First-principles data

1. Y6Ge2TeS3 (C2/m): r2SCAN plasma frequency 3.48 eV, rms Fermi velocity 6.45 ×10⁵ m/s, resistivity times mean free path 26.9 ×10⁻¹⁶ Ω m², lowest plasma frequency 2.83 eV, highest plasma frequency 3.86 eV, resistivity times mean free path along best axis 21.3 ×10⁻¹⁶ Ω m²
2. La8CoCu2 (C2/m): r2SCAN plasma frequency 2.15 eV, rms Fermi velocity 2.38 ×10⁵ m/s, resistivity times mean free path 27.4 ×10⁻¹⁶ Ω m², lowest plasma frequency 1.89 eV, highest plasma frequency 2.43 eV, resistivity times mean free path along best axis 22.7 ×10⁻¹⁶ Ω m²
3. TiVS3 (P21/m): r2SCAN plasma frequency 0.88 eV, rms Fermi velocity 1.63 ×10⁵ m/s, resistivity times mean free path 115 ×10⁻¹⁶ Ω m², lowest plasma frequency 0.50 eV, highest plasma frequency 1.23 eV, resistivity times mean free path along best axis 62.1 ×10⁻¹⁶ Ω m²
4. Ca2CuAu2 (Immm): r2SCAN plasma frequency 5.01 eV, rms Fermi velocity 7.28 ×10⁵ m/s, resistivity times mean free path 15.3 ×10⁻¹⁶ Ω m², lowest plasma frequency 3.97 eV, highest plasma frequency 6.04 eV, resistivity times mean free path along best axis 11.4 ×10⁻¹⁶ Ω m²
5. SrPd4SnAs2 (P4/mmm): r2SCAN plasma frequency 4.54 eV, rms Fermi velocity 6.35 ×10⁵ m/s, resistivity times mean free path 15.4 ×10⁻¹⁶ Ω m², lowest plasma frequency 3.74 eV, highest plasma frequency 4.90 eV, resistivity times mean free path along best axis 13.3 ×10⁻¹⁶ Ω m²
6. Sr2Pt3CuGa4 (P-4m2): r2SCAN plasma frequency 4.72 eV, rms Fermi velocity 6.16 ×10⁵ m/s, resistivity times mean free path 13.9 ×10⁻¹⁶ Ω m², lowest plasma frequency 3.38 eV, highest plasma frequency 5.26 eV, resistivity times mean free path along best axis 11.0 ×10⁻¹⁶ Ω m²
7. Fe5Rh6Cu (Cmmm): r2SCAN plasma frequency 4.71 eV, rms Fermi velocity 8.28 ×10⁵ m/s, resistivity times mean free path 23.4 ×10⁻¹⁶ Ω m², lowest plasma frequency 4.58 eV, highest plasma frequency 4.84 eV, resistivity times mean free path along best axis 21.2 ×10⁻¹⁶ Ω m²
8. Y8PtAs3Te4 (R-3m): r2SCAN+rVV10 plasma frequency 2.13 eV, rms Fermi velocity 3.52 ×10⁵ m/s, resistivity times mean free path 41.6 ×10⁻¹⁶ Ω m², lowest plasma frequency 2.08 eV, highest plasma frequency 2.23 eV, resistivity times mean free path along best axis 37.3 ×10⁻¹⁶ Ω m²
9. Zr3Ta3N (Fd-3m): r2SCAN plasma frequency 2.14 eV, rms Fermi velocity 1.84 ×10⁵ m/s, resistivity times mean free path 21.8 ×10⁻¹⁶ Ω m²
10. TiTa3N4 (Pm-3m): r2SCAN plasma frequency 10.41 eV, rms Fermi velocity 10.3 ×10⁵ m/s, resistivity times mean free path 4.77 ×10⁻¹⁶ Ω m²
11. Sr3AuSn3Bi2 (P-62m): r2SCAN+rVV10 plasma frequency 4.16 eV, rms Fermi velocity 6.22 ×10⁵ m/s, resistivity times mean free path 19.2 ×10⁻¹⁶ Ω m², lowest plasma frequency 3.62 eV, highest plasma frequency 4.41 eV, resistivity times mean free path along best axis 17.0 ×10⁻¹⁶ Ω m²
12. LaY4As5 (C2/m): r2SCAN+rVV10 plasma frequency 1.51 eV, rms Fermi velocity 5.47 ×10⁵ m/s, resistivity times mean free path 121 ×10⁻¹⁶ Ω m²